Calculated properties

1. hexagonal TaNb₂VN₄ in P6̄m2, no. 187, neutral Ta_V, calculated in a cell of 32 atoms: vdW-DF3-opt2 electronic DOS in a window of about ±0.4 eV centered on the Fermi energy 0.160 states/eV per atom
2. monoclinic Sr₄RhAg in C2/c, no. 15: PET-OMAD-S (machine-learned potential) lowest zone-center optical phonon frequency (negative if imaginary) 29.73 cm⁻¹
3. rhombohedral Mg₃TiRh₄ in R3̄m, no. 166: r²SCAN a 4.365 Å, c 21.25 Å, density 7.562 g/cm3, average nearest-neighbour interatomic distance 2.624 Å, separation of the closest pair of atoms 2.577 Å
4. hexagonal ordered Sn₀.₅Ge₀.₅ in P6₃/mmc, no. 194: MACE-MPA-0 (machine-learned potential) formation enthalpy 0.03 eV atom⁻¹
5. tetragonal HfIr₅Al₄ in P4/mmm, no. 123: PET-OMat-S (machine-learned potential) lowest zone-center optical phonon frequency (negative if imaginary) 47.61 cm⁻¹
6. Mg2Ni3As in R-3m, Mn substituting for Ni, 1 in 12: HSE (remark: doubtful: it includes the strain energy of another functional's geometry) ΔE_sub 0.71 eV
7. cubic NbIrCu₄ in F4̄3m, no. 216: rMS-RPBEl electronic DOS in a window of about ±0.4 eV centered on the Fermi energy 0.348 states/eV per atom
8. zinc-blende ZnS: GGA-PBEsol ε_∞ (isotropic average) 6.064, direction-averaged n(0) 2.463, optical anisotropy Δn (n_e − n_o) 0.000; vs measured: electronic permittivity = 5 (zincblende), refractive index = 2.26 (zincblende, at 3000 nm); ZnS (wurtzite, P63mc): size of the birefringence = 0.004 (single crystal, at 1400 nm)
9. trigonal V₂W₄CN₅ in P3m1, no. 156, S_N (site 5 of 5), x_S = 5%: r²SCAN (remark: doubtful: the cells may differ in a second way, such as a distortion that only some of them made, so their differences needn't come from the stated change) c 17.69 Å, per-atom volume change ΔV/V_0 4.980 %
10. Ti4Ir7Si6 in Im-3m: r²SCAN electronic DOS in a window of about ±0.4 eV centered on the Fermi energy 0.675 states/eV per atom
11. orthorhombic MnFe₃Co₂ in Cmmm, no. 65, (100) slab, 7.9 Å slab: HSE WF 4.30 eV
12. rhombohedral KScS₂ in R3̄m, no. 166, Cl_S, 1 of 14 replaced: MACE-MPA-0 (machine-learned potential) ΔE_sub -0.58 eV
13. tetragonal dizirconium silicide in I4/mmm, no. 139, (100) slab, 7.7 Å slab: GGA-PBEsol electronic DOS in a window of about ±0.2 eV centered on the Fermi energy 1.149 states/eV per atom
14. monoclinic Nb₄Pt in C2/m, no. 12: r²SCAN theoretical energy gap 0.00 eV
15. TiNi12Sb3 in P4/mmm: LDA (remark: doubtful: it includes the strain energy of another functional's geometry) formation enthalpy -0.26 eV atom⁻¹
16. tetragonal ZrTa₂Ir₉ in P4/mmm, no. 123: GGA-PBEsol electronic DOS in a window of about ±0.4 eV centered on the Fermi energy 0.485 states/eV per atom
17. m-zirconia, W_Zr, 1 of 8 replaced: HSE a 5.138 Å, b lattice parameter 5.177 Å, c 5.300 Å, average bond length at the dopant site (7 nearest neighbors) 2.106 Å, per-atom volume change ΔV/V_0 -1.211 %
18. tetragonal SrPdMnGe₂ in I4̄m2, no. 119, (100) slab, 8.5 Å slab: HISS electronic DOS in a window of about ±0.2 eV centered on the Fermi energy 0.347 states/eV per atom, spin polarization near the Fermi level 28.53 %, maximum site-projected spin moment 4.176 μ_B
19. K2Mo3As3 in P-6m2, P substituting for As (site 1 of 2), 1 in 12: r²SCAN+D3(BJ) ΔE_sub -0.13 eV
20. Ti5Mo3C2N2 in C2, neutral Mo vacancy (next to 1 C and 2 N), 36-atom cell: r²SCAN electronic DOS in a window of about ±0.4 eV centered on the Fermi energy 0.570 states/eV per atom
21. HfTi3As2P2 in P3m1, Se substituting for P (next to 6 Ti), 1 in 8: PET-OMAD-S (machine-learned potential) ΔE_sub 0.51 eV
22. MnAu12Cu3 in P4/mmm, neutral Au-on-Cu antisite (site 2 of 2), 32-atom cell, from the pure elements: GGA-PBEsol E_f 0.17 eV
23. tetragonal Ti₄Al₅ in I4/mmm, no. 139, (110) slab, 18.3 Å slab: HSE (remark: doubtful: it includes the strain energy of another functional's geometry) surface energy σ 1.96 J/m2
24. orthorhombic Mg₅AuZn₂ in Fmmm, no. 69, neutral Auᵢ, calculated in a cell of 32 atoms: r²SCAN+SOC electronic DOS in a window of about ±0.4 eV centered on the Fermi energy 0.295 states/eV per atom